Simulation summary

LaCuSi [P63/mmc] / phonons alone in r2SCAN, at 300 K / electronic mean free path ℓ at T = 300 K calculated with r²SCAN 9.2 nm
ScNiAl2 [Cmcm] / phonons alone in r2SCAN, at 300 K / electronic mean free path ℓ at T = 300 K calculated with r²SCAN 10.1 nm
CaAu3In3 [Pmmn] / phonons alone in r2SCAN, at 300 K / electronic mean free path ℓ at T = 300 K calculated with r²SCAN 8.4 nm
Ti2GaGe3 [Amm2] / phonons alone in r2SCAN, at 300 K / electronic mean free path ℓ at T = 300 K calculated with r²SCAN 10.5 nm
Pr4N3Br [P6_3/mmc] / phonons alone in r2SCAN, at 300 K / electronic mean free path ℓ at T = 300 K calculated with r²SCAN 1.4 nm
BaCdIn [C2/m] / phonons alone in r2SCAN, at 300 K / electronic mean free path ℓ at T = 300 K calculated with r²SCAN 4.2 nm
Zr4C3N [R-3m] / phonons alone in r2SCAN, at 300 K / electronic mean free path ℓ at T = 300 K calculated with r²SCAN 16.3 nm
Pr2Cu2Sn3 [Cmcm] / phonons alone in r2SCAN, at 300 K / electronic mean free path ℓ at T = 300 K calculated with r²SCAN 9.4 nm